{"formula": "rock-salt germanium telluride", "xc": "HSE03", "calculated direct gap E_g,dir [eV]": 0.645}
{"formula": "ordered Cd0.5Zn0.5Te", "sg": "#160", "case": "(0001) biaxial strain, ε_∥ = -3.6%, ε_⊥ = 0", "xc": "PBE+D3", "calculated direct gap E_g,dir [eV]": 0.792}